First-principles data

[PBEsol + transition-state theory with r²SCAN vibrations] IrSi (space group Pnma), 0.2 at.% excess Si (remark: the same calculation in r2SCAN missed its lab check on diffusion in compounds; the perfect crystal would probably distort at 0 K; a lower path may exist; the crystal distorts easily, so it may depend on the cell; may not be converged with the cell's size): diffusion activation energy Q of Ir along [010] for net transport, not tracer diffusion, at 300 °C = 2.63 eV, log₁₀ of the b-axis Ir diffusivity for net mass transport (not the tracer diffusivity) in cm²/s at 100 °C = -41.9, log₁₀ of the b-axis Ir diffusivity for net mass transport (not the tracer diffusivity) in cm²/s at 300 °C = -29.5, log₁₀ of the b-axis Ir diffusivity for net mass transport (not the tracer diffusivity) in cm²/s at 400 °C = -26.1